Calculations on a surface Hf atom (bonded to 4 O, and to O of the adsorbate; 0.8 Å below the adsorbate-free surface's top heavy atom) beside intact adsorbed CO on bare m-HfO₂(001) surface (coverage 0.95 per nm²) with HSE06 ΔSCF on r²SCAN+rVV10 geometries (remark: its lab check passed, but had no case like this; the surface is metastable, as it has a lower form; its calibration, in a metal, may not carry over; a bond of the surface opens; less sure for a transition metal in a compound) yield a core-level Hf 4f7/2 binding energy (from the vacuum level of the adsorbate-free surface, calibrated to one measured line) of 22.21 eV.